Simulation summary

mBJ predicts that Zn5Se4Te [R3m] has a calculated widest gap near the Fermi level of 1.932 eV and a calculated gap between filled and empty levels of 1.932 eV.
B3LYP gives N_O (3-fold site) in ScHO2 [Cmc21] (25% N-doped) a calculated widest gap near the Fermi level of 2.560 eV, a calculated gap between filled and empty levels of 2.118 eV, a net spin moment of the cell of 1 μB and a largest spin moment on one atom of 0.234 μB.